Computed values

Q: What does r²SCAN+rVV10 give for Cu-site Mn in BeCu2SiTe4 (space group I-42m, No. 121) (1/8 substitution) (remark: doubtful: the moment doesn't fit the electron count, so bands are partly filled on this k-mesh)?
A: The net spin moment of the cell is 4.371 μB and the largest spin moment on one atom is 4.267 μB.

Q: What does PBEsol give for Re substituting for In in InSb (space group P3m1) (1 in 18) (remark: doubtful)?
A: The calculated gap between filled and empty levels is 0.000 eV.

Q: What does MACE-MPA-0 (machine-learned potential) give for a (100)-oriented ScTaCo2Bi2 surface (space group Pmn21, No. 31) (slab thickness = 6.4 Å)?
A: The surface energy is 1.20 J/m².

Q: What does PBEsol give for a (100)-oriented CoNi2Zn surface (space group I4/mmm, No. 139) (slab thickness = 7.1 Å)?
A: The work function is 4.80 eV.